Calculated properties

formula, space group, case, method, result
InAs, -, point defect Cr_In, r²SCAN+rVV10, d_NN(Cr–As) at q = +1 2.44 Å; displacement of Cr from the lattice site in charge state +1 0.08 Å; d_NN(Cr–As) at q = 0 2.46 Å; displacement of Cr from the lattice site in charge state 0 0.02 Å
CuAu-ordered GaAlAs2, P-4m2, "Cr on Ga's site, an ordered alloy", r2SCAN meta-GGA, d_NN(Cr–As) at q = +1 2.42 Å; displacement of Cr from the lattice site in charge state +1 0.04 Å; d_NN(Cr–As) at q = 0 2.46 Å; displacement of Cr from the lattice site in charge state 0 0.03 Å; d_NN(Cr–As) at q = -1 2.48 Å; displacement of Cr from the lattice site in charge state -1 0.01 Å
cubic BAs, -, point defect Cr_B, r2SCAN meta-GGA, d_NN(Cr–As) at q = +1 2.26 Å; displacement of Cr from the lattice site in charge state +1 0.15 Å; d_NN(Cr–As) at q = 0 2.27 Å; displacement of Cr from the lattice site in charge state 0 0.11 Å; d_NN(Cr–B) at q = -2 2.09 Å; displacement of Cr from the lattice site in charge state -2 2.02 Å